DFT results

## AgCuIn₄ (space group No. 67)
r2SCAN+SOC results
remark: doubtful: it includes the strain energy of another functional's geometry
formation energy: -0.02 eV per atom

## Sr2MgIn3Ag2 (space group I4mm)
DFT-PBE results
remark: doubtful: it includes the strain energy of another functional's geometry
formation energy: -0.17 eV per atom